According to transition-state theory on rev-vdW-DF2//r2SCAN+rVV10, the reaction O-H* + MoF6 → O-MoF5* + HF on amorphous WO3 with 4.1 OH/nm² (model of the native oxide on W) (1.46 nm² cell, gas at 10 Pa) (remark: this method missed its lab check on sticking probabilities; an upper limit; one patch of a glass that a learned potential made; with estimated vibrations) has a lg(r_net / s⁻¹) per site, competing pathways excluded, T = 150 °C of -7.2, a lg(r_net / s⁻¹) per site, competing pathways excluded, T = 250 °C of -5.9, a lg(r_net / s⁻¹) per site, competing pathways excluded, T = 350 °C of -5.0 and a lg(r_net / s⁻¹) per site, competing pathways excluded, T = 450 °C of -4.4.

According to r2SCAN, an O atom (neighbours Ga at 1.88 Å (which has 4 O), Zn at 1.98 Å (4 O), Zn at 2.12 Å (3 O), In at 2.29 Å (6 O); 2.55 Å from the defect) at an O vacancy holding two H (charge 0; as two H on metals; the missing O was bonded to 1 In, 1 Ga and 2 Zn; nearest metals Ga at 1.9 Å, Zn at 2.1 Å, Zn at 2.1 Å, In at 2.4 Å and Zn at 3.3 Å) in a-InGaZnO (In:Ga:Zn = 2:1:3) (remark: such values missed their lab check; a learned potential made the glass) has a C_Q(¹⁷O) of 3.48 MHz and an electric field gradient asymmetry parameter of 0.85.

At the HSE06 level, Ge on In's site next to N on O's site in bixbyite In2O3 (Ia-3) (charge +3, spin 1/2, on the In site with 6 O at a mean 2.19 Å, about C1 symmetry, nucleus: Ge with 4 O at 1.84 to 1.93 Å and 1 N at 1.87 Å, part of the defect, 1.87 Å from the atom with the most spin) (remark: the isotropic part lacks core polarization) shows a ⁷³Ge hyperfine principal value A_1 (ordered by increasing magnitude) of 20.2 MHz, a principal HFCC A(⁷³Ge), intermediate in magnitude of 20.6 MHz and a principal component of A(⁷³Ge) with the largest absolute value of 22.0 MHz.

At the transition-state theory on rev-vdW-DF2//r2SCAN+rVV10 level, the reaction N-H* + Hf(MeCp)2Me(OMe) → N-Hf(MeCp)2Me* + MeOH (Hf(MeCp)2Me(OMe) = methoxo(methyl)bis(methylcyclopentadienyl)hafnium) at a full inhibitor layer of acetylacetone (enol) (bound by Hacac + NH2* → C5H7O2* + NH3; 3.4 per nm²), less one molecule per cell, on amorphous Si3N4 with 4.3×10¹⁴ cm⁻² NH2 and 4.3×10¹⁴ cm⁻² NH (1.16 nm² cell, gas at 10 Pa) (remark: not checked against measurements; a higher saddle may lie on the way; a spectator ligand has slipped on or left its metal; its edge-sharing tetrahedra may be unusually reactive; one patch of a glass that a learned potential made; the slab has a lower form; with estimated vibrations) shows a lg(r_net / s⁻¹) per site, competing pathways excluded, T = 150 °C of -37.2, a lg(r_net / s⁻¹) per site, competing pathways excluded, T = 250 °C of -31.1 and a lg(r_net / s⁻¹) per site, competing pathways excluded, T = 350 °C of -26.9.

According to LAK on r2SCAN geometries, an O atom (bonded to 2 In and 1 Zn; 3.53 Å from the defect) at an O vacancy holding one H (charge -1; as H on metal; the missing O was bonded to 1 In, 1 Ga and 1 Zn; nearest metals Zn at 1.6 Å, Ga at 2.1 Å, In at 2.7 Å, In at 3.6 Å and In at 3.7 Å) in amorphous InGaZnO4 of low density (5.24 g/cm³) (remark: such values missed their lab check; a learned potential made the glass; metals trap two of the electrons, and in HSE06 such forms are almost never as stable as charge +1; includes a lasting rearrangement of the glass) has a C_Q(¹⁷O) of 4.20 MHz.

At the PBEsol on rescaled r2SCAN geometries level, a free-standing 0.56 nm diameter [111] nanowire of RuSi (Pm-3m, no. 221) (10 atoms per repeat, as Ru5Si5) (remark: this method missed its lab check on elements' work functions) shows a Φ of 4.56 eV.

According to rev-vdW-DF2, the elementary step HCOOH* → CHOH* + O* on Cl-covered Mo(110) with 8.9 preadsorbed Cl atoms per nm² (1.12 nm² cell) (remark: not checked against measurements; the layer rearranges into a higher form than its reference, and a lower one may exist) has a Δ_rE for separately adsorbed species of -0.48 eV.

At the rev-vdW-DF2//r2SCAN+rVV10 level, ZrCp(NMe2)3 adsorbed on bare Si(100), with buckled dimers (p(2×2)) (coverage 0.85 per nm², intact) (remark: the same calculation in r2SCAN+rVV10 missed its lab check; partly dissociated, with a bond stretched by over 18%) shows a binding energy to the surface (negative if bound) of -3.19 eV.

According to CCSD(T) with measured sublimation enthalpies and rev-vdW-DF2's formation energy of the solid, the reaction 7 Al(C2H5)3(g) + TiF4(g) → Al3Ti(s) + 4 Al(C2H5)2F(g) + 13 C2H4(g) + 13/2 H2(g) has a change in enthalpy on reaction, ΔH, at 298 K of 7.53 eV.

According to ωB97X-D3(BJ), the encounter complex in the gas-phase formation of Si(OH)(OSiH3)2(SCH2CH3) from CH3CH2SH and Si(O)(OSiH3)2 (singlet; second reactant: a molecular model of a silanone, which is an Si=O; surface modeled: silica) has a d(H–S) for the bond broken by the reaction of 1.34 Å, a Mayer bond order of the H–S bond broken in the reaction of 0.94, a r_H–O (bond formed during the reaction) of 3.30 Å, a MBO(H–O) for the bond formed during the reaction of 0.00, a r_Si–S (bond formed during the reaction) of 2.35 Å and a MBO(Si–S) for the bond formed during the reaction of 0.59.

At the r2SCAN level, dissolved Cu in V2N (P-31m, no. 162) (rich limits set by the pure elements or spontaneous vacancies, ignoring other compounds) (remark: this method missed its lab check) shows an equilibrium activation energy for diffusion by the V vacancy mechanism, relative to its most stable site (V-rich limit) of 5.19 eV and an equilibrium activation energy for diffusion by the V vacancy mechanism, relative to its most stable site (N-rich limit) of 3.55 eV.

At the r2SCAN+rVV10 level, a free-standing (010) film of 6 cation layers cut from antipolar orthorhombic (Pbca) HfO2 (indexed on a 10.0 × 5.2 × 5.0 Å cell, at +1.5% biaxial strain, bare) (remark: not checked against measurements) shows a surface energy γ (mean of both faces, relative to the equally strained crystal) of 2.1 J m⁻², a total energy minus that of the strain-free bulk P21/c structure of 600.9 meV per cation, a bulk energy change from the unstrained monoclinic (P21/c) phase to the parent crystal at the slab's strain of 44.2 meV per cation and a magnitude of the vacuum-level offset between the two faces of 0.00 eV.

At the BEEF-vdW on rescaled rev-vdW-DF2 geometries level, substitutional Ti at a site 4.1 Å below the Cu(111) surface (remark: the same calculation in rev-vdW-DF2 missed its lab check on pure metals) shows a reaction energy ΔE for host + Ti(s) → Ti-substituted host + Cu(s) of 0.22 eV.

At the a collision-limit estimate on ωB97M(2)//PBE0-D3(BJ) level, the gas-phase reaction Si(NMe2)3(dmae) → Si(NMe2)3 + dmae (dmae: 2-dimethylaminoethoxo) (remark: not checked against measurements) shows a log10(k∞,max/s⁻¹) at 200 °C of -34.1, a log10(k∞,max/s⁻¹) at 300 °C of -24.4 and a log10(k∞,max/s⁻¹) at 400 °C of -17.5.

According to r2SCAN+rVV10, Al-Ta co-doped Pbcn HfO2 (12.5 cat.% Al, 12.5 cat.% Ta) (stress-free, one quasi-random Hf24Al4Ta4O64 cell) has an average effective coordination number of O of 2.8 and an average bond length of O of 2.042 Å.

According to transition-state theory on rev-vdW-DF2//r2SCAN+rVV10, the reaction [C2H5O]* + Hf(NMe2)4 → NMe2* + [C2H5O]Hf(NMe2)3 (Hf(NMe2)4 = tetrakis(dimethylamido)hafnium) at a full inhibitor layer of ethanol (bound by EtOH + OH* → C2H5O* + H2O; 4.7 per nm²) on OH-terminated amorphous Ta2O5 (4.7 OH nm⁻²) (1.27 nm² cell, gas at 10 Pa) (remark: not checked against measurements; from a constrained structure, not a true saddle; in the adsorbed product the ligand only bridges to the surface; one patch of a glass that a learned potential made; the products lie above the transition state; the slab has a lower form; with estimated vibrations) has a lg(r_net / s⁻¹) per site, competing pathways excluded, T = 150 °C of -8.6, a lg(r_net / s⁻¹) per site, competing pathways excluded, T = 250 °C of -8.3 and a lg(r_net / s⁻¹) per site, competing pathways excluded, T = 350 °C of -8.0.

According to rev-vdW-DF2, Sn_W point defect in suspended monolayer 2H-WSe2 (remark: such values missed their lab check) has a (-/2-) charge transition level above the VBM of 1.64 eV, a (-/2-) charge transition level below the CBM of -0.05 eV and an ε(-1/-2) − E_vac of -3.67 eV.

At the PBEsol on HSE06 geometries level, an N vacancy (charge 0; spin moment 1 μB; 5.1 Å into the amorphous Si3N4 from the interface at the Ga face (0001) of GaN; nearest its centre are Si at 1.4 Å, Si at 2.0 Å and N at 2.6 Å) in a stack of Si3N4/GaN system (polar GaN orientations) (remark: atoms' shifts narrowly missed their lab check; one small model of the interface; includes a wider rearrangement of the stack; atoms move off their sites) shows an initial-state N 1s binding-energy shift caused by the defect (one atom 3.1 Å from the defect's centre, the 4th highest in value of 4 sorts there) of -0.37 eV, a defect-induced N 1s BE shift without final-state effects (one atom 3.1 Å from the defect center, 3rd highest signed value of the 4 site types there) of -0.18 eV, a defect-induced N 1s BE shift without final-state effects (one atom 3.1 Å from the defect center, 2nd highest signed value of the 4 site types there) of 0.13 eV, an initial-state N 1s core-level shift (CLS) in binding energy due to the defect for a single atom at 3.1 Å from its centre (highest in value of 4 inequivalent sites there) of 0.20 eV, a defect-induced Si 2p XPS binding energy shift in the initial-state approximation for the one atom of the lower-valued of 2 types located 3.1 Å from the center of the defect of -0.89 eV and an initial-state contribution to the defect-induced Si 2p binding-energy shift ΔE_B of an individual atom 3.1 Å from the defect center (algebraically higher of 2 distinct shifts at that distance) of -0.26 eV.

At the PBE0-D3(BJ)//ωB97X-D3(BJ) level, the gas-phase reaction e + FeI2(CO)3 → CO⁺ + FeI2(CO)2 + 2e (remark: not checked against measurements; a ground state's spin is unsure) shows a thermochemical onset at 0 K of 14.41 eV.

According to r2SCAN molecular dynamics, a recoiling O atom in Al2O3 (corundum structure, bonded to 4 Al, 190-atom cell at 0 K) (remark: this method missed its lab check in oxides) has a mean threshold displacement energy (for any lasting damage, over 6 random directions) of 32.0 eV and a mean threshold displacement energy (for a Frenkel pair, not necessarily of the struck atom, over 6 random directions) of 32.0 eV.

According to ωB97M-V//ωB97X-D3(BJ), the reaction of HfF4 with SiH2Cl2 to form Hf(SiHCl2)F3 and HF in the gas phase (remark: not checked against measurements; the saddle lies below the separated products) has a H(TS) − H(separated reactants) at 298 K on the singlet (S = 0) surface of 197.9 kJ/mol.

According to RPBE//r2SCAN+rVV10, the reaction Zr(NMe2)4 → C8H23N4Zr* + H* (by C-H scission; Zr(NMe2)4 = tetrakis(dimethylamido)zirconium) on bare Ru(0001) slab (1.01 nm² cell) (remark: r2SCAN+rVV10 missed its lab check on barriers; crowded by its periodic images) has a ΔE‡ (from the adsorbed state) of 0.48 eV and an apparent barrier (transition state vs. separated reactants) of 0.74 eV.

According to CCSD(T)//PBE0-D3(BJ), the gas-phase reaction InH2Br → InH + HBr (remark: not checked against measurements) has a ΔH‡_298K for a single step of 174.2 kJ/mol.

According to HSE06-D3(BJ)//r2SCAN+rVV10, the reaction O-AlEt2* + NH2 → O-AlEt(CH2CH2)* + NH3 (hydrogen abstraction by a radical; following O-H* + AlEt3 → O-AlEt2* + C2H6; the grafted Al is bonded to one O and one OH of the surface) on α-cristobalite SiO2(101) with 4.9 single silanols per nm² (1.63 nm² cell) (remark: not checked against measurements; depends by tenths of an eV on whether the radical is hydrogen-bonded; depends on whether the radical takes a hydrogen bond) has a transition-state energy above the adsorbed reactants of 0.33 eV, a ΔE‡ relative to separated reactants of -0.25 eV, a reverse activation barrier E_a,r with respect to the adsorbed products of 1.02 eV and an overall energy barrier including desorption (largest rise from any state to a subsequent one) of 0.74 eV.